{"compound": "CsRbAu2O4", "space_group": "Amm2", "method": "GGA-PBEsol", "CBM effective mass [m_e]": 1.69}
{"compound": "rhombohedral CdMgTe₂", "space_group": "R3m", "system": "+1.5% biaxial strain in the (0001) plane", "method": "GGA-PBEsol", "CBM effective mass [m_e]": 0.10}
{"compound": "monoclinic Cd₃S₂Se", "space_group": "Cm", "system": "-2.25% biaxial strain in the (100) plane", "method": "DFT-LDA", "CBM effective mass [m_e]": 0.08}
{"compound": "WSSe", "system": "sheet, +1% biaxial strain in its plane", "method": "GGA-PBEsol", "CBM effective mass [m_e]": 0.32}
{"compound": "orthorhombic SnTi₂Ba₃O₉", "space_group": "Pmm2", "method": "revTPSS", "CBM effective mass [m_e]": 1.39}
{"compound": "LaAlO3", "space_group": "Imma", "method": "PBE+D3", "CBM effective mass [m_e]": 0.67}
{"compound": "rhombohedral Cd₂SSe", "space_group": "R3m", "system": "+1.5% biaxial strain in the (0001) plane", "method": "GGA-PBE", "CBM effective mass [m_e]": 0.08}
{"compound": "GeSnS₂Se₂", "system": "atomically thin sheet", "method": "GGA-PBE", "remark": "doubtful: the gap is so narrow that the bands may be inverted", "CBM effective mass [m_e]": 0.32}